At the PBEsol level, neutral antisite aluminum on the rhodium sublattice in trigonal Hf₃Rh₂PdAl₃ [P31m, no. 157] (27-atom cell) shows a density of states within about 0.4 eV of the Fermi level of 0.431 states/eV per atom.

At the HSE06 level, a (110)-oriented tetragonal Co₂Pt₂NiAl surface [P4mm, no. 99] (3.8 Å film) shows a calculated band gap of 0.00 eV.

According to r²SCAN, MgOsO4 [P2/c] has a density of states within about 0.4 eV of the Fermi level of 0.558 states/eV per atom.

At the LDA level, an iridium dopant on a cobalt site (next to 8 Fe and 4 Pt) in orthorhombic Fe₆Co₃Pt₄Ni₃ [Cmmm, no. 65] (1 in 6) shows a density of states within about 0.4 eV of the Fermi level of 0.969 states/eV per atom, a spin polarisation near the Fermi level of -39.55 %, a net spin moment of the cell of 49.23 μB and a largest spin moment on one atom of 2.781 μB.

At the MACE-MPA-0+D3(BJ) (machine-learned potential) level, ScCuOS [P4/nmm] shows a volume of 12.7 Å³/atom.

According to HSE12, a (11-20)-oriented hexagonal BaPtTe surface [P6₃/mmc, no. 194] (6.9 Å film) has a calculated smallest direct gap of 1.303 eV.

At the LDA level, tetragonal TaIr₃Si₂ [P4/mmm, no. 123] shows a calculated band gap of 0.00 eV.

According to r²SCAN, a platinum dopant on a ruthenium site in orthorhombic ruthenium diboride (1 in 8) has a substitution energy of 1.93 eV.

At the HSE06 level, a carbon dopant on an oxygen site in α-cristobalite silicon(IV) oxide (12.5% C) shows a calculated widest gap near the Fermi level of 3.756 eV, a calculated gap between filled and empty levels of 3.756 eV, a net spin moment of the cell of 2 μB and a largest spin moment on one atom of 1.031 μB. As measured, undoped SiO2 (amorphous, fused silica) has a band gap of 8.9 eV.

According to HSE06, Fe substituting for Mn in LiMnPO4 [Cmcm] (1 in 4) (remark: not the ground state; doubtful) has a calculated widest gap near the Fermi level of 4.178 eV.

According to BEEF-vdW, the neutral antimony vacancy (site 2 of 3) in tetragonal Sr₂PtNi₃Sb₄ [P-4m2, no. 115] (30-atom cell) has a density of states within about 0.4 eV of the Fermi level of 0.594 states/eV per atom.

At the PBEsol level, orthorhombic NiAgIn₂ [Imm2, no. 44] shows a volume of 18.3 Å³/atom.

According to r²SCAN, the (100) surface of CaPt2GaSi [P4/nmm] (6.2 Å film) has a work function of 3.97 eV.

At the HSE12s+SOC level, a thin (100)-oriented layer of MgLaY (about 8 Å thick, with Zn for the outermost Mg) shows a calculated band gap of 0.00 eV.

At the HSE12s level, a (10-10)-oriented hexagonal BaCu₂Si surface [P6₃/mmc, no. 194] (10.7 Å film) shows a calculated band gap of 0.00 eV.

According to rev-vdW-DF2, a neutral Ru vacancy (site 2 of 2) in Ti6Ru7Al16 [Fm-3m] (29-atom cell) has a density of states within about 0.4 eV of the Fermi level of 0.706 states/eV per atom.

According to rVV10, a free-standing 2D crystal of trigonal HgGaTeI [P3m1, no. 156] (2 layers) (remark: doubtful) has an ionization energy of 4.82 eV.

At the r²SCAN level, the (001) surface of orthorhombic LaYO3 [Pnma] (11.7 Å film) shows an electron affinity of 1.52 eV.

At the r²SCAN level, orthorhombic PtAuAg₂ [Pmm2, no. 25] shows an energy of formation of -0.03 eV/atom.

According to HSE06, a (111)-oriented L12 titanium trialuminide surface (4.6 Å film) has an ionization energy of 4.57 eV.

At the WC level, double perovskite strontium aluminum tantalate shows a calculated widest gap near the Fermi level of 3.557 eV and a calculated gap between filled and empty levels of 3.557 eV.

At the PET-OMAD-S (machine-learned potential) level, the neutral calcium vacancy (5-fold site) in rhombohedral Ca₄ZnSn₂ [R-3m, no. 166] (28-atom cell, from the pure elements) shows a defect formation energy of 1.80 eV.

According to PET-OMat-S (machine-learned potential), ZrTiSiGe [Pm] has a lowest optical phonon at the zone centre (negative if imaginary) of 119.3 cm⁻¹.

At the SevenNet-0 (machine-learned potential) level, tetragonal Fe₅Pt₂Pd₂Ni [P4mm, no. 99] shows a shear modulus (Hill average) of 55.41 GPa, a Young's modulus (Hill average) of 148.7 GPa, an elastic constant C11 of 239.0 GPa, an elastic constant C12 of 66.05 GPa, an elastic constant C13 of 147.2 GPa and an elastic constant C33 of 252.2 GPa.